Simulation summary

Compound; Space group; Method; Mean electron mass [electron masses]
ordered Hg0.5Zn0.5S0.5Te0.5; Cm, No. 8; DFT-r2SCAN; 0.06